DFT results

Crystal	Space group	Case	Method	Result
trigonal Sn3Ta2SSe9	P3m1, #156	-	TM	calculated energy band gap 0.00 eV
orthorhombic HfSnO4	Pmn21, #31	+3% [001] uniaxial strain, lateral dimensions fixed	HSE06@PBE	calculated min. direct gap 3.817 eV